First-principles data

| Formula | Space group | Theory | High-frequency dielectric constant | Ionic permittivity | Refractive index | Birefringence δ | Reflectivity below the band gap | αe [Å³ per formula unit] |
|---|---|---|---|---|---|---|---|---|
| Ag2GeF8 | C2/m | r2SCAN+rVV10 and HSE06 | 2.80 | 4.71 | 1.67 | 0.240 | 0.063 | 12.6 |